Task: estimate the r²SCAN+rVV10 result for Ba3Ag2 (R-3).
Answer: spin polarization of the current (negative for minority spin) 5 %, rms group velocity of electrons at the Fermi energy 2.14 10⁵ m/s, minimum directional plasma frequency 1.73 eV, ρλ product 38.0 10⁻¹⁶ Ω m², resistivity × electron MFP, best axis 36.4 10⁻¹⁶ Ω m² and ρ × λ (worst-case axis) 38.8 10⁻¹⁶ Ω m²

Task: estimate the r²SCAN result for rock-salt TaC (Fm-3m).
Answer: spin polarization of the current (negative for minority spin) 0.00 %, minimum directional plasma frequency 8.48 eV, largest principal value of the plasma frequency tensor 8.48 eV, ρλ product 7.0 10⁻¹⁶ Ω m², resistivity × electron MFP, best axis 7.0 10⁻¹⁶ Ω m² and ρ × λ (worst-case axis) 7.0 10⁻¹⁶ Ω m²

Q: What does r²SCAN give for NiIr3 (I4/mmm)?
A: The spin polarization of the current (negative for minority spin) is -6 %, the minimum directional plasma frequency is 4.69 eV, the largest principal value of the plasma frequency tensor is 7.13 eV, the ρλ product is 6.3 10⁻¹⁶ Ω m², the resistivity × electron MFP, best axis is 5.3 10⁻¹⁶ Ω m² and the ρ × λ (worst-case axis) is 10.0 10⁻¹⁶ Ω m².

Task: estimate the r²SCAN result for Chevrel-phase YMo6S8 (R-3).
Answer: spin polarization of the current (negative for minority spin) 0.00 %, minimum directional plasma frequency 1.04 eV, largest principal value of the plasma frequency tensor 2.11 eV, ρλ product 47.1 10⁻¹⁶ Ω m², resistivity × electron MFP, best axis 23.2 10⁻¹⁶ Ω m² and ρ × λ (worst-case axis) 97.6 10⁻¹⁶ Ω m²

Q: What does r²SCAN give for W6Ni7 (R-3m)?
A: The spin polarization of the current (negative for minority spin) is 14 %, the minimum directional plasma frequency is 2.47 eV, the largest principal value of the plasma frequency tensor is 2.89 eV, the ρλ product is 15.1 10⁻¹⁶ Ω m², the resistivity × electron MFP, best axis is 13.0 10⁻¹⁶ Ω m² and the ρ × λ (worst-case axis) is 16.4 10⁻¹⁶ Ω m².

Task: estimate the r²SCAN result for HfPdCu (I4mm).
Answer: spin polarization of the current (negative for minority spin) 0.00 %, minimum directional plasma frequency 3.94 eV, largest principal value of the plasma frequency tensor 4.70 eV, ρλ product 15.1 10⁻¹⁶ Ω m², resistivity × electron MFP, best axis 13.8 10⁻¹⁶ Ω m² and ρ × λ (worst-case axis) 18.7 10⁻¹⁶ Ω m²

Q: What does r²SCAN give for Na3Sr3Cd (Imm2)?
A: The spin polarization of the current (negative for minority spin) is 0.00 %, the minimum directional plasma frequency is 3.17 eV, the largest principal value of the plasma frequency tensor is 3.95 eV, the ρλ product is 21.9 10⁻¹⁶ Ω m², the resistivity × electron MFP, best axis is 18.3 10⁻¹⁶ Ω m² and the ρ × λ (worst-case axis) is 24.9 10⁻¹⁶ Ω m².

Task: estimate the r²SCAN result for Ti4N (C2/m).
Answer: spin polarization of the current (negative for minority spin) 0.00 %, minimum directional plasma frequency 2.07 eV, largest principal value of the plasma frequency tensor 3.04 eV, ρλ product 21.7 10⁻¹⁶ Ω m², resistivity × electron MFP, best axis 15.3 10⁻¹⁶ Ω m² and ρ × λ (worst-case axis) 31.7 10⁻¹⁶ Ω m²

Q: What does r²SCAN give for L10 TiGa?
A: The spin polarization of the current (negative for minority spin) is 0.00 %, the minimum directional plasma frequency is 4.44 eV, the largest principal value of the plasma frequency tensor is 5.31 eV, the ρλ product is 9.9 10⁻¹⁶ Ω m², the resistivity × electron MFP, best axis is 8.9 10⁻¹⁶ Ω m² and the ρ × λ (worst-case axis) is 12.7 10⁻¹⁶ Ω m².

Task: estimate the r²SCAN result for Li8SrAl4 (I4/mmm).
Answer: spin polarization of the current (negative for minority spin) 0.00 %, minimum directional plasma frequency 3.88 eV, largest principal value of the plasma frequency tensor 5.24 eV, ρλ product 17.9 10⁻¹⁶ Ω m², resistivity × electron MFP, best axis 13.0 10⁻¹⁶ Ω m² and ρ × λ (worst-case axis) 22.2 10⁻¹⁶ Ω m²

Q: What does r²SCAN give for Y2CoIn8 (P4/mmm)?
A: The spin polarization of the current (negative for minority spin) is 0.00 %, the minimum directional plasma frequency is 2.82 eV, the largest principal value of the plasma frequency tensor is 4.46 eV, the ρλ product is 20.2 10⁻¹⁶ Ω m², the resistivity × electron MFP, best axis is 16.7 10⁻¹⁶ Ω m² and the ρ × λ (worst-case axis) is 35.2 10⁻¹⁶ Ω m².

Task: estimate the r²SCAN result for Zr4AlC3 (P63/mmc).
Answer: spin polarization of the current (negative for minority spin) 0.00 %, minimum directional plasma frequency 1.66 eV, largest principal value of the plasma frequency tensor 3.60 eV, ρλ product 28.5 10⁻¹⁶ Ω m², resistivity × electron MFP, best axis 21.2 10⁻¹⁶ Ω m² and ρ × λ (worst-case axis) 90.2 10⁻¹⁶ Ω m²

Q: What does r²SCAN+rVV10 give for Sn4SbTe7 (P-3m1)?
A: The spin polarization of the current (negative for minority spin) is 0.00 %, the rms group velocity of electrons at the Fermi energy is 4.27 10⁵ m/s, the minimum directional plasma frequency is 2.08 eV, the ρλ product is 35.0 10⁻¹⁶ Ω m², the resistivity × electron MFP, best axis is 31.1 10⁻¹⁶ Ω m² and the ρ × λ (worst-case axis) is 46.8 10⁻¹⁶ Ω m².

Task: estimate the r²SCAN result for TaNi7 (I4/mmm).
Answer: spin polarization of the current (negative for minority spin) 24 %, minimum directional plasma frequency 2.47 eV, largest principal value of the plasma frequency tensor 3.11 eV, ρλ product 12.6 10⁻¹⁶ Ω m², resistivity × electron MFP, best axis 11.1 10⁻¹⁶ Ω m² and ρ × λ (worst-case axis) 17.4 10⁻¹⁶ Ω m²

Task: estimate the r²SCAN+rVV10 result for Li4In4Sn (I4/mmm).
Answer: spin polarization of the current (negative for minority spin) 0.00 %, rms group velocity of electrons at the Fermi energy 9.70 10⁵ m/s, minimum directional plasma frequency 5.83 eV, ρλ product 14.1 10⁻¹⁶ Ω m², resistivity × electron MFP, best axis 11.4 10⁻¹⁶ Ω m² and ρ × λ (worst-case axis) 15.9 10⁻¹⁶ Ω m²

Q: What does r²SCAN give for Y4GeS3 (R-3m)?
A: The spin polarization of the current (negative for minority spin) is 0.00 %, the minimum directional plasma frequency is 2.74 eV, the largest principal value of the plasma frequency tensor is 3.89 eV, the ρλ product is 26.1 10⁻¹⁶ Ω m², the resistivity × electron MFP, best axis is 21.5 10⁻¹⁶ Ω m² and the ρ × λ (worst-case axis) is 45.6 10⁻¹⁶ Ω m².

Task: estimate the r²SCAN result for Sc3TiNi4 (P4/mmm).
Answer: spin polarization of the current (negative for minority spin) 0.00 %, minimum directional plasma frequency 2.88 eV, largest principal value of the plasma frequency tensor 5.43 eV, ρλ product 10.3 10⁻¹⁶ Ω m², resistivity × electron MFP, best axis 8.1 10⁻¹⁶ Ω m² and ρ × λ (worst-case axis) 23.4 10⁻¹⁶ Ω m²

Task: estimate the r²SCAN result for Y3AgAl3 (C2/m).
Answer: spin polarization of the current (negative for minority spin) 10 %, minimum directional plasma frequency 1.75 eV, largest principal value of the plasma frequency tensor 3.01 eV, ρλ product 26.8 10⁻¹⁶ Ω m², resistivity × electron MFP, best axis 19.0 10⁻¹⁶ Ω m² and ρ × λ (worst-case axis) 47.9 10⁻¹⁶ Ω m²

Task: estimate the r²SCAN result for ScZr3N4 (Pm-3m).
Answer: spin polarization of the current (negative for minority spin) 0.00 %, minimum directional plasma frequency 7.64 eV, largest principal value of the plasma frequency tensor 7.64 eV, ρλ product 8.5 10⁻¹⁶ Ω m², resistivity × electron MFP, best axis 8.5 10⁻¹⁶ Ω m² and ρ × λ (worst-case axis) 8.5 10⁻¹⁶ Ω m²

Task: estimate the r²SCAN+rVV10 result for YPdAg (Pnma).
Answer: spin polarization of the current (negative for minority spin) 0.00 %, rms group velocity of electrons at the Fermi energy 4.79 10⁵ m/s, minimum directional plasma frequency 3.46 eV, ρλ product 17.3 10⁻¹⁶ Ω m², resistivity × electron MFP, best axis 15.8 10⁻¹⁶ Ω m² and ρ × λ (worst-case axis) 19.3 10⁻¹⁶ Ω m²

Task: estimate the r²SCAN result for Ir2AgGa (P4/mmm).
Answer: spin polarization of the current (negative for minority spin) 0.00 %, minimum directional plasma frequency 5.03 eV, largest principal value of the plasma frequency tensor 7.20 eV, ρλ product 8.1 10⁻¹⁶ Ω m², resistivity × electron MFP, best axis 6.8 10⁻¹⁶ Ω m² and ρ × λ (worst-case axis) 13.5 10⁻¹⁶ Ω m²

Task: estimate the r²SCAN+rVV10 result for MgAu2 (Pnma).
Answer: spin polarization of the current (negative for minority spin) 0.00 %, rms group velocity of electrons at the Fermi energy 11.05 10⁵ m/s, minimum directional plasma frequency 6.73 eV, ρλ product 11.8 10⁻¹⁶ Ω m², resistivity × electron MFP, best axis 11.2 10⁻¹⁶ Ω m² and ρ × λ (worst-case axis) 12.3 10⁻¹⁶ Ω m²

Task: estimate the r²SCAN result for Ir2InB2 (Cmmm).
Answer: spin polarization of the current (negative for minority spin) 0.00 %, minimum directional plasma frequency 4.60 eV, largest principal value of the plasma frequency tensor 6.91 eV, ρλ product 12.0 10⁻¹⁶ Ω m², resistivity × electron MFP, best axis 8.6 10⁻¹⁶ Ω m² and ρ × λ (worst-case axis) 17.7 10⁻¹⁶ Ω m²

Q: What does r²SCAN give for Sc3SnN (Pm-3m)?
A: The spin polarization of the current (negative for minority spin) is 0.00 %, the minimum directional plasma frequency is 3.71 eV, the largest principal value of the plasma frequency tensor is 3.71 eV, the ρλ product is 14.4 10⁻¹⁶ Ω m², the resistivity × electron MFP, best axis is 14.4 10⁻¹⁶ Ω m² and the ρ × λ (worst-case axis) is 14.4 10⁻¹⁶ Ω m².